First-principles data

HSE06 predicts that an interstitial C atom in monoclinic hafnium oxide (net spin 1 μB at charge +1 and 0 μB at charge 0) (remark: the host also self-traps holes; such energies were too low in their lab check) has an E<sub>em</sub>^vert (h⁺ capture, initial q = 0) of 2.18 eV and a vertical excitation energy from the VBM to the defect level, initial charge state +1 of 5.18 eV.